[mTASK] Bi2O6U [P-3m1], +1% biaxial strain in the (0001) plane: conduction-band effective mass = 3.37 mₑ